Computed values

[PBEsol on HSE06 bands+SOC] Rb2Mg2PAs in P4mm: electron mobility at 300 K (mean over directions) = 303.3 cm²/(V s), electron mobility at 300 K (in the basal plane) = 324.4 cm²/(V s), electron mobility at 300 K (along c) = 261.1 cm²/(V s)
[r2SCAN+rVV10] BiSc3SeTe5 in Cm, -2% isotropic strain within the (100) plane: lowest optical phonon at the zone centre (negative if imaginary) = 46.14 cm⁻¹
[DFT-HSE06] Cd2ZnBe3S4Se2 in P1: bulk modulus = 75 GPa
[BEEF-vdW] Al2B in P-3m1: lowest optical phonon at the zone centre (negative if imaginary) = 267.4 cm⁻¹